Computed values

DFT (r2SCAN) run on LaAl2Si2 [P-3m1], +2% biaxial strain in the (0001) plane finished: electronic DOS in a window of about ±0.2 eV centered on the Fermi energy = 0.357 states/eV per atom, E(ε) − E(0) = 6.418 meV per atom, mean in-plane stress (negative in compression) = 2.289 GPa
DFT (r2SCAN) run on A15 CoV3 finished: electronic DOS in a window of about ±0.2 eV centered on the Fermi energy = 0.668 states/eV per atom
r2SCAN+SOC run on Rh2TiHfBa2As4 [C222], in the unit cell of Ba2HfTiRh2P4 finished: electronic DOS in a window of about ±0.2 eV centered on the Fermi energy = 0.394 states/eV per atom
DFT (LDA) run on AuPbAs [P3m1], on the lattice of AuSbAs finished: electronic DOS in a window of about ±0.2 eV centered on the Fermi energy = 0.451 states/eV per atom
hybrid DFT (HSE06) run on V2ZrC2 [R-3m], in the unit cell of TaV2C2 finished: electronic DOS in a window of about ±0.2 eV centered on the Fermi energy = 0.254 states/eV per atom
hybrid DFT (HSE06) run on InAuZr [P63mc] finished: electronic DOS in a window of about ±0.2 eV centered on the Fermi energy = 0.218 states/eV per atom, modulus of rigidity (Hill average) = 56.57 GPa, E_VRH = 144.6 GPa, single-crystal elastic constant C11 = 213.6 GPa, single-crystal elastic constant C12 = 102.0 GPa, single-crystal elastic constant C13 = 65.47 GPa
hybrid DFT (HSE06) run on CoWTa2 [Fm-3m], in the unit cell of Ta2WRu finished: electronic DOS in a window of about ±0.2 eV centered on the Fermi energy = 0.451 states/eV per atom, near-E_F spin polarization = 46.03 %, maximum spin magnetic moment on a single atom = 1.822 Bohr magnetons
DFT (LDA) run on RuSF [P3m1] finished: electronic DOS in a window of about ±0.2 eV centered on the Fermi energy = 1.002 states/eV per atom, average band velocity magnitude at E_F = 1.406 10⁵ m/s, near-E_F spin polarization = -14.86 %, maximum spin magnetic moment on a single atom = 0.233 Bohr magnetons